Computed values

Crystal & Symmetry & Theory & Result \\
\hline
Ti2MoSi2 & P4/mbm & DFT (r2SCAN) & field gradient Vzz (Ti) -1.57 ×10²¹ V/m²; field gradient's asymmetry (Ti) 0.64; quadrupole coupling size (Ti) 9.37 MHz; highest NQR line (Ti) 1.92 MHz; field gradient Vzz (Mo) 2.98 ×10²¹ V/m²; field gradient's asymmetry (Mo) 0.00 \\
Ag$_{3}$InGa$_{8}$Se$_{14}$ & Cm & r2SCAN+rVV10 & field gradient Vzz (In) -4.12 ×10²¹ V/m²; field gradient's asymmetry (In) 0.83; quadrupole coupling size (In) 76.8 MHz; highest NQR line (In) 12.1 MHz \\
ScPd & Cmcm & DFT (r2SCAN) & field gradient Vzz (Sc) -0.57 ×10²¹ V/m²; field gradient's asymmetry (Sc) 0.50; quadrupole coupling size (Sc) 3.04 MHz; highest NQR line (Sc) 0.635 MHz; field gradient Vzz (Pd) -7.62 ×10²¹ V/m²; field gradient's asymmetry (Pd) 0.57 \\
FePd$_{12}$Sn$_{3}$ & P4/mmm & DFT (r2SCAN) & field gradient Vzz (Fe) 0.79 ×10²¹ V/m²; field gradient's asymmetry (Fe) 0.00 \\